Computed values

We ran r2SCAN+rVV10 on a neutral vacancy on the Te sublattice in Zn$_4$TeSe$_3$ (R3m, no. 160) (under tellurium-rich conditions) and found that its formation energy is 2.31 eV.

We ran DD-RSH-CAM on a vacancy on the Zn sublattice in ZnBeGe$_2$N$_4$ (I$\bar{4}$, no. 82) and found that its transition level above valence band (+4/+3) is 0.56 eV, its transition level below conduction band (+4/+3) is 3.80 eV, its transition level above valence band (+3/+2) is 0.58 eV, its transition level below conduction band (+3/+2) is 3.78 eV, its transition level above valence band (+2/0) is 0.71 eV and its transition level below conduction band (+2/0) is 3.65 eV.

We ran DFT-r2SCAN on the (10-11) surface of FeRh4Ge2 (R-3m) (ending in Rh over Ge, Rh and Fe) and found that its work function is 4.39 eV.

We ran DFT-r2SCAN on a dilute Cu solute in B2 CoGa (Pm-3m) (remark: it replaces Co; with a chemical potential of -0.14 eV for the replaced atom) and found that its heat of solution from its element is 0.31 eV.

When La at the Ca position in Ba$_2$CaTeO$_6$ (Fm$\bar{3}$m, no. 225) (growth conditions giving the lowest defect formation energy) is calculated with r2SCAN with HSE06 band edges, the formation energy with Fermi level in mid gap is -0.09 eV.

When H in an interstitial position in DyPdBi (F$\bar{4}$3m, no. 216) (growth conditions giving the lowest defect formation energy) is calculated with r2SCAN with HSE06 band edges, the formation energy with Fermi level in mid gap is 1.42 eV.

We ran r2SCAN with HSE06 band edges on N on the Al site in GaAl$_3$N$_4$ (P$\bar{4}$3m, no. 215) and found that its emission width at 300 K (hole capture at charge 0) is 0.65 eV.

We ran DFT-r2SCAN on the (01$\bar{1}$) Ta$_6$S surface (P$\bar{1}$, no. 2) (top layer Ta, then Ta and TaS) and found that its tensile surface stress averaged over directions is 1.1 N/m.

We ran r2SCAN+rVV10 with HSE06 band edges on Nd at the Ag position in Ag$_2$BeSnSe$_4$ (I$\bar{4}$, no. 82) (2c (0, 0.5, 0.25)) (remark: further charges may be stable; 4f levels left out) and found that its transition level above valence band (+2/+1) is 1.03 eV, its transition level below conduction band (+2/+1) is 0.41 eV, its transition level above valence band (+1/0) is 1.05 eV and its transition level below conduction band (+1/0) is 0.38 eV.

When Al at infinite dilution in C54-TiSi$_2$ is calculated with DFT-r2SCAN (remark: it replaces Si), the heat of solution at saturation is 0.71 eV and the change of volume is 3.6 Å³ per solute atom.

We ran DFT-r2SCAN on Si at the Al position complexed with Be at the Al position in wurtzite AlN (P6$_3$mc, no. 186) and found that its transition level above valence band (+1/0) is -0.03 eV.

When the (10-10) surface of SrAl2Ge2 (P-3m1) (ending in half a plane of Sr over AlGe) is calculated with DFT-r2SCAN, the outer atoms move out from slab middle (Sr) is -0.11 Å.